GaN, defect pair of a substitutional Ca impurity at the Ga site and a substitutional Be impurity at the Ga site, charge -1, spin 1/2, about C1 symmetry, nucleus: Ga with 4 N at 1.94 to 1.96 Å, 3.25 Å from the atom with the most spin
functional: r²SCAN on HSE06 geometries
remark: the isotropic part lacks core polarization; in a test radical the isotropic part was over 25% off the all-electron value
isotropic hyperfine parameter a(⁶⁹Ga): -16.1 MHz
⁶⁹Ga anisotropic hyperfine parameter b (A∥ = a + 2b): 0.75 MHz